O-vacancy defect near the SiO2–4H-SiC(1-100) interface, a-SiO2 side, 4.4 Å from interface 1, site with 2 Si nearest neighbors by HSE06 (remark: one site in one model; a metastable level; this method missed its lab check) -> vertical transition level for charge +2 to +1 above the VBM of 4H-SiC 3.21 eV, E_rel (q: +2 → +1, after the vertical transition) 2.02 eV, vertical transition level for charge +1 to +2 above the VBM of 4H-SiC -0.03 eV, E_rel (q: +1 → +2, after the vertical transition) 1.22 eV, mass-weighted distortion ΔQ (+2/+1) 2.7 amu^½ Å